DFT results

With hybrid DFT (HSE06), we obtain for MgI₂·2H₂O (space group C2/m) a theoretical band gap of 4.9 eV.
With DFT (r2SCAN), we obtain for CuSrPF (space group P4/nmm) a ratio of the middle to the lowest plasma frequency of 14.5.